Simulation summary

Ti5Si3 (pentatitanium trisilicide) in P63/mcm, No. 193, randomly distributed Si vacancies, defect-to-lattice-site ratio 6.2:100, corresponding to 17% of the silicon positions | PBEsol | root-mean-square displacement of atoms from their ideal lattice positions: 0.12 Å | largest principal strain against the perfect crystal at equal volume (in any cell, uncertain by up to 2 points): 0.8 %
CoSi (cobalt monosilicide) in P213, No. 198, Ge randomly substituted for Si, defect-to-lattice-site ratio 12.0:100, corresponding to 24% of the silicon positions | PBEsol | root-mean-square displacement of atoms from their ideal lattice positions: 0.04 Å | largest principal strain against the perfect crystal at equal volume (in any cell, uncertain by up to 2 points): 0.1 %